Compound, Symmetry, Case, Theory, Remark, Result
SrCa2(O2)3, C2/c, -, G0W0 with the Bethe-Salpeter equation (from r²SCAN), -, lowest zero-momentum exciton energy EX (G0W0/BSE) 4.52 eV; computed exciton binding energy included in the optical gap 2.42 eV
orthorhombic Mn3Rh4Pd2In2Sn(001) slab, Pmmn, -, r²SCAN, -, electron work function 4.56 eV
TiO2, C2/m, "(201) surface, on: cation", r²SCAN, with the H2O split, H2O adsorption energy at a metal or metalloid cation site -1.03 eV; cation-site adsorption energy of H2O relative to that of NH3 -0.01 eV
half-Heusler TiCoSb, -, -, r²SCAN, -, D_calc 7.57 g/cc; decomposition energy ΔEd (compound minus competing phases) -280 meV per atom; energy of cohesion 4.64 eV per atom
Sc2Zr7N10, Cmcm, (001) surface, r²SCAN, -, electron work function 3.65 eV
Tl2LaSb4O12Cl, R-3, (0001) surface, r²SCAN+rVV10, -, valence band maximum below the vacuum level 6.53 eV
cubic NaPd3, Pm-3m, -, r²SCAN, the magnetic order is undecided, maximum on-site magnetic moment 0.17 μ_B; Js 0.09 T; spin polarization ratio at the Fermi energy (absolute value) 1 %; E(lowest non-FM order) − E(FM) 1 meV per magnetic atom
tetragonal NiS(120) slab, P42/m, NSP calculation, r²SCAN, -, electron work function 5.34 eV
orthorhombic Na2Nb2MoO6, C2221, H_i center, "the study of a defect (r²SCAN, against HSE06's band edges)", -, defect formation energy at mid-gap under the most favorable growth conditions 2.58 eV
orthorhombic Ca2Pd2Ga(112) slab, Immm, -, r²SCAN, -, electron work function 3.28 eV
orthorhombic Ba3Mg2Ir4, Amm2, -, GGA-PBEsol, -, formation enthalpy -0.11 eV per atom
orthorhombic CuAlTeS, I212121, -, a search for surface states (r²SCAN), -, surface band gap (semilocal DFT) 1.22 eV
orthorhombic Fe5Co6Ga, Immm, -, r²SCAN, -, atomic volume 11.5 A^3/atom
monoclinic GdAg12Cd5AlSn5Te12Se12, C2, -, HSE, -, computed minimum direct band gap 0.77 eV
monoclinic CuGa2Si4O12, P21, -, r²SCAN+U+rVV10, -, bulk modulus B0 62 GPa
rhombohedral AgIrO2, R-3m, -, r²SCAN, -, computed band gap 0.69 eV
LaTmSe3, Cmcm, -, r²SCAN+rVV10, 4f moments left out, net magnetic moment μ 0.00 μB per atom
tetragonal CdInGaS4, I-4, -, r²SCAN+rVV10, -, net magnetic moment μ 0.00 μB per atom
monoclinic Mg4CdTe5(102) slab, P21, "atoms: as cut, against: water", r²SCAN+rVV10, -, semilocal ionization energy 5.24 eV; electron affinity at the semilocal level 2.53 eV; band-edge margin for H₂ production at pH 7 with no hybrid-functional correction 1.50 eV; VBM depth below the O₂/H₂O level at pH 7 (semi-local functional) -0.01 eV; limiting driving force for water splitting at pH 7 (semilocal DFT) -0.01 eV
rhombohedral Co5Ga4Te2, R-3m, -, r²SCAN, -, formation enthalpy -0.12 eV per atom
rhombohedral RbSc3Ti3N7, R3m, -, r²SCAN, -, largest {hkl} Wulff area fraction 66 %; elongation of the equilibrium crystal habit 1; Wulff shape sphericity Ψ 0.63; formation energy at a particle size of 5 nm -1.693 eV per atom
tetragonal RbZnH2(001) slab, P4/mbm, -, r²SCAN+rVV10, -, surface energy 0.22 J m-2
monoclinic AgGaSi3H2Cl3, C2/m, -, HSE, -, valence band complexity factor Nv*K* from HSE06 3.4; smallest eigenvalue of the HSE06 hole effective mass tensor 0.34 m_e; min[E_VB1(k) − E_VB2(k)] for the top two valence bands near the VBM (HSE06) 0.04 eV; assured hole complexity factor calculated with the HSE06 hybrid functional 3.4; assured HSE06 hole DOS effective mass 1.24 m_e
tetragonal NaCuZnSiS4, I-4, -, r²SCAN, -, bulk modulus B0 64 GPa